DFT results

| formula | theory | remark | E_a,fwd (from the adjacent pre-TS minimum) [eV] | reverse activation barrier from the local minimum immediately after the transition state [eV] |
|---|---|---|---|---|
| surface reaction CHNH2_ads → NH2_ads + CH_ads over Ru(0001) | non-spin-polarized r²SCAN+rVV10//rev-vdW-DF2 | the same calculation in rev-vdW-DF2 missed its lab check; these minima needn't be the lowest | 0.880 | 1.787 |
| elementary step cyclo[C(CH2CH3)CH2CH2CH2CH2CH]* → cyclo[C(CH2CH3)CH2CH2CH2CHCH]* + H* on the Mo(321) surface | non-spin-polarized r²SCAN+rVV10//rev-vdW-DF2 in VASP | the same calculation in rev-vdW-DF2 missed its lab check; these minima needn't be the lowest | 0.203 | 0.653 |